Calculated properties

crystal  space group  case  functional  remark  result
CuAu-ordered GaAlAs2  -  -  r2SCAN meta-GGA  -  bulk modulus 74 GPa
Mg7CdS4Te2Se2  No. 6  -  PET-MAD-S 1.6+D3(BJ) (machine-learned potential)  -  shear modulus (Hill average) 17.61 GPa; Young's modulus (Hill average) 47.30 GPa; highest zone-centre vibration of the computed cell 370.2 cm⁻¹; energy of mixing from Cd4S2TeSe and Mg4S2TeSe in the Pm structure 4.424 meV/atom; Poisson's ratio (Hill average) 0.343; longitudinal speed of sound in a polycrystal 4.722 km/s
Bi4Se5Te  No. 12  -  DFT-LDA  doubtful: the gap is so narrow that the bands may be crossed or inverted  theoretical smallest direct gap 0.125 eV
AlAs  -  (110) film, about 12 Å thick, with Sb for the outermost As  r2SCAN meta-GGA  -  electron affinity 4.23 eV
CdSn5O6  Pmm2  neutral Sn vacancy (site 3 of 3), 24-atom cell  r²SCAN+D3(BJ)  -  mean outward shift of the defect site's first shell of neighbours 0.187 Å; largest shift of a host atom 0.218 Å
K4ZnP2  No. 166  neutral K vacancy (VK) (10-fold site), calculated in a cell of 28 atoms  GGA-PBE  -  mean outward shift of the defect site's first shell of neighbours -0.124 Å; largest shift of a host atom 0.398 Å
SrCuP  P63/mmc  neutral Cu-on-P antisite, 24-atom cell, from the pure elements  GGA-PBE  doubtful: it includes the strain energy of another functional's geometry  defect formation energy 3.05 eV
HfSnS4  -  two-dimensional structure  HSE06 hybrid DFT  -  electron affinity 5.99 eV